| Compound | Symmetry | Case | Functional | Remark | Effective mass of electrons [m_0] |
|---|---|---|---|---|---|
| Zr2TiSiO8 | I-4 | - | DFT-PBE | - | 2.43 |
| ordered In0.8Al0.2P | Imm2 | 2 GPa | DFT-PBE | - | 0.09 |
| Ga4Al2P5As | Cm | +1% (001) biaxial strain | DFT-PBEsol | - | 0.28 |
| ordered Cd0.5Zn0.5S | P3m1 | - | PBEsol+D3 | - | 0.15 |
| MgZn6O7 | C2/m | same cell size and shape as CdZn6O7 | DFT-PBE | - | 0.17 |
| ordered Mo0.5W0.5S2 | P-6m2 | +1.6% (0001) biaxial strain | optB88-vdW | - | 0.66 |
| PbTiO3 (lead(II) titanate) | Pm-3m | same cell size and shape as PbZrO3 | RPBE | doubtful | 0.77 |
| CsH2PO4 | P21/m | -1.5% biaxial strain in the (001) plane | revPBE+D3(BJ) | - | 0.47 |
| ordered GeS0.125Se0.875 | Cm | -0.75% [010] uniaxial strain | DFT (LDA) | - | 0.22 |
| InGaAlAs3 | Cm | uniaxially strained by +1% along [001], zero transverse strain | DFT-PBEsol | - | 0.03 |
| Ga4TeSeS2 | P3m1 | - | DFT (LDA) | - | 0.11 |
| AlB4N5 | R3m | - | DFT-PBE | - | 0.52 |
| Rb2GeSe3 | C2/m | -0.8% uniaxial strain along [001] | DFT (LDA) | - | 0.89 |
| anatase HfO2 | I41/amd | +0.5% biaxial strain in the (001) plane | vdW-DF | - | 0.63 |
| Ta3SbO10 | Pm | uniaxially strained by +1.6% along [100], zero transverse strain | DFT-PBEsol | doubtful | 1.31 |
| ordered Ge1.5Si1.5N4 | Pm | +3% [100] uniaxial strain | DFT-PBE | - | 0.37 |